r²SCAN+U gives NiMgO₂ (No. 123) (elements: Mg and Ni) a minimum Mg/Ni site-exchange energy of 0.15 eV.